Simulation summary

[HISS] baddeleyite-type HfO₂, sodium incorporated on the hafnium sublattice, total magnetization (μB): 2 for q = +1, 1 for q = 0 (remark: the same atoms are lower as another defect; one vibration describes it poorly; the host also self-traps holes; from an extrapolated curve; such barriers missed their lab check, and real ones can be far lower): classical hole capture barrier at charge 0 from the configuration coordinate diagram = 0.03 eV, activation barrier for capture of a hole at charge 0, Marcus model = 0.04 eV
[RPBE ΔSCF on r2SCAN+rVV10 geometries] (2×2)-O/Ru(0001) (0.25 ML, hcp hollow), O atom (in CO; bonded to C) of reacted COS (split into CO (on Ru) and S (on Ru)), at a coverage of 0.99/nm² (remark: not checked against measurements; other products may be lower): ΔEB(O 1s) relative to C-bonded O in COS gas with the surface's pre-adsorption work function added = -3.43 eV